Calculated properties

1. the second transition state in the aqueous cleavage of the Si-N bond of SiF3-NHSiH3 (a cluster model of silicon nitride) by OH⁻, 6 further explicit waters, etchant at 1 mol/L, associative path; at this point: Si-O forms: ωB97M-V/SMD//B3LYP-D4 bond order (Wiberg) of the Si–N linkage to the departing fragment 0.67, net atomic charge of the silicon centre from intrinsic atomic orbitals 1.94 e, leaving N atom charge (IAO) -1.18 e, forming-bond Si–O Wiberg index 0.09
2. third intermediate in the aqueous cleavage of the Si-N bond of Si(NHSiH3)2(OH)-NHSiH3 (a cluster model of silicon nitride) by HO2⁻ (keeping its O-O bond), 3 further explicit waters, etchant at 1 mol/L, associative path; at this point: adduct: ωB97M-V/SMD//B3LYP-D4 bond order (Wiberg) of the Si–N linkage to the departing fragment 0.36, net atomic charge of the silicon centre from intrinsic atomic orbitals 1.74 e, leaving N atom charge (IAO) -0.94 e